DFT results

formula; symmetry; system; theory; remark; result
ReS2Se4V2; P3m1; -; TASK; -; "density of electronic states g(E) within roughly 0.2 eV on either side of the Fermi level 0.268 states/eV per atom; spin polarisation near the Fermi level 65.41 %; largest local spin magnetic moment μ_spin 1.391 μB"
Ca2IN2; C2/c; -; mBEEF; -; density of electronic states g(E) within roughly 0.2 eV on either side of the Fermi level 0.404 states/eV per atom
Hf2N4VZr; Pmmm; -; PBEsol; doubtful: the run may have ended in a false, metastable or unconverged electronic or spin state; "density of electronic states g(E) within roughly 0.2 eV on either side of the Fermi level 0.490 states/eV per atom; arithmetic mean of the Voigt and Reuss shear moduli 160.6 GPa; VRH Young's modulus 404.6 GPa; largest local spin magnetic moment μ_spin 0.000 μB"
LiPd2Sb; Fm-3m; -; mBEEF; -; "density of electronic states g(E) within roughly 0.2 eV on either side of the Fermi level 0.376 states/eV per atom; mean carrier speed at the Fermi energy 8.683 10⁵ m/s"
PtSc6Te2; P-62m; -; r²SCAN+SOC; -; density of electronic states g(E) within roughly 0.2 eV on either side of the Fermi level 1.088 states/eV per atom
Co8PtIr; P3m1; -; PBEsol; -; "density of electronic states g(E) within roughly 0.2 eV on either side of the Fermi level 0.926 states/eV per atom; spin polarisation near the Fermi level -38.47 %; largest local spin magnetic moment μ_spin 1.759 μB"
GaAl3AsSb3; P3m1; +1% biaxial strain in the (10-10) plane; PBEsol; doubtful: the k-mesh, or the interpolation on it, may be too coarse; density of electronic states g(E) within roughly 0.2 eV on either side of the Fermi level 0.035 states/eV per atom
CSSc2; P-4m2; -; PBEsol; -; "density of electronic states g(E) within roughly 0.2 eV on either side of the Fermi level 0.136 states/eV per atom; c11 144.7 GPa; c12 43.21 GPa; c13 79.25 GPa; c33 146.2 GPa; c44 21.80 GPa"
CdCu2O4Zn; Pmmm; -; LDA; -; density of electronic states g(E) within roughly 0.2 eV on either side of the Fermi level 0.368 states/eV per atom
Mg3Pd4Pb2; P-3m1; -; r2SCAN; -; density of electronic states g(E) within roughly 0.2 eV on either side of the Fermi level 0.283 states/eV per atom
Cd6SnSiNF; F-43m; -; r²SCAN+SOC; doubtful; density of electronic states g(E) within roughly 0.2 eV on either side of the Fermi level 0.300 states/eV per atom
Fe2SiZn; P4/mmm; +4.5% uniaxial deformation along [001]; PBEsol; -; "density of electronic states g(E) within roughly 0.2 eV on either side of the Fermi level 1.004 states/eV per atom; mean carrier speed at the Fermi energy 2.639 10⁵ m/s; spin polarisation near the Fermi level -59.65 %; largest local spin magnetic moment μ_spin 0.744 μB; magnetocrystalline anisotropy energy (MAE, easy axis positive) 0.037 meV atom⁻¹; MAE per unit volume (positive for easy-axis anisotropy) 0.537 MJ/m³"
FeIr4Ni4; I4/mmm; -; r2SCAN; -; "density of electronic states g(E) within roughly 0.2 eV on either side of the Fermi level 0.970 states/eV per atom; spin polarisation near the Fermi level -0.27 %; largest local spin magnetic moment μ_spin 2.905 μB"
Pd6BiAs; R-3m; +1.5% uniaxial strain along [0001], other dimensions held; r2SCAN; -; "density of electronic states g(E) within roughly 0.2 eV on either side of the Fermi level 0.614 states/eV per atom; energy relative to the unstrained structure 2.398 meV atom⁻¹; tension-positive uniaxial stress 3.083 GPa"
MnS2Te; R-3m; (0001) biaxial strain, ε = -2%; r²SCAN-L; -; "density of electronic states g(E) within roughly 0.2 eV on either side of the Fermi level 0.677 states/eV per atom; mean carrier speed at the Fermi energy 4.044 10⁵ m/s; spin polarisation near the Fermi level -37.98 %; largest local spin magnetic moment μ_spin 2.097 μB"
HfSe4W; P2/m; (001) in-plane biaxial strain of +2.25%, no out-of-plane cell relaxation; TASK; -; density of electronic states g(E) within roughly 0.2 eV on either side of the Fermi level 0.561 states/eV per atom
HgPbSe2; Amm2; pressure: 1 GPa; LDA; -; "density of electronic states g(E) within roughly 0.2 eV on either side of the Fermi level 0.343 states/eV per atom; mean carrier speed at the Fermi energy 4.063 10⁵ m/s"
CaIrRh3Sr; R3m; -; r2SCAN; -; density of electronic states g(E) within roughly 0.2 eV on either side of the Fermi level 0.960 states/eV per atom
B2CeTi2; I4/mmm; -; LDA; -; density of electronic states g(E) within roughly 0.2 eV on either side of the Fermi level 1.290 states/eV per atom
Mo2ReSSe5; Cm; -; r²SCAN+D3(BJ); -; density of electronic states g(E) within roughly 0.2 eV on either side of the Fermi level 0.511 states/eV per atom
Cu5Lu; F-43m; fixed UCu5 cell; r²SCAN-L; -; density of electronic states g(E) within roughly 0.2 eV on either side of the Fermi level 0.580 states/eV per atom
N2RuWZr; R3m; -; SG4; -; density of electronic states g(E) within roughly 0.2 eV on either side of the Fermi level 0.452 states/eV per atom
Au4In2Sn; R-3m; -; vdW-DF-cx; -; density of electronic states g(E) within roughly 0.2 eV on either side of the Fermi level 0.305 states/eV per atom
CoFe3Mn2; C2/m; (001) biaxial strain, ε = +1.6%; HSEsol; -; "density of electronic states g(E) within roughly 0.2 eV on either side of the Fermi level 0.393 states/eV per atom; spin polarisation near the Fermi level -47.65 %; largest local spin magnetic moment μ_spin 3.560 μB"